Computed values

PBE+U gives Zn2Ni4Na2O7 (space group P42nm) a formation energy from the elements of -1.31 eV atom⁻¹.
PBE predicts that Cd4SSeTe2 (space group P3m1) (remark: without LO-TO splitting) has a maximum zone-center phonon frequency (no LO-TO splitting) of 254 cm⁻¹.